Simulation summary

formula & symmetry & functional & remark & result \\
\hline
NiCuZnAl intermetallic & F$\bar{4}$3m & PET-OMat-S (machine-learned potential) & without LO-TO splitting & top zone-centre optical mode 284 1/cm \\
niobium ruthenium silicide NbRuSi & P4/nmm & HSE06 & - & elastic stiffness constant C$_{33}$ 400.7 GPa; elastic stiffness constant C$_{44}$ 85.36 GPa; Poisson's ratio (Voigt–Reuss–Hill average) 0.315; speed of sound (longitudinal, polycrystalline) 6.283 km/s; speed of sound (shear waves, polycrystal) 3.262 km/s; Debye temperature from elastic wave velocities 439.8 K \\
Y$_{2}$Ir$_{3}$Zn intermetallic & R$\bar{3}$m & N12 & - & ΔH$_{f}$ -0.70 eV/atom \\
MgLaAg$_{2}$Al intermetallic & I$\bar{4}$m2 & PBEsol & - & atomic volume 22.0 Å^3/atom \\
HfV2N & P4/nmm & AM05 & - & mean density of states in a window of roughly ±0.2 eV centred on E$_{F}$ 0.894 states/eV per atom \\
Al$_{3}$Zn$_{3}$Cu$_{3}$Ni$_{2}$Co & Cmm2 & SevenNet-0 (machine-learned potential) & - & ΔH$_{f}$ -0.31 eV/atom \\
cesium rubidium potassium fluoride Cs$_{2}$RbKF$_{4}$ & P2/m & PBEsol+D3(BJ) & - & atomic volume 22.4 Å^3/atom \\
sodium silver telluride NaAgTe & F$\bar{4}$3m & HSE12s & - & calculated bandgap 1.50 eV \\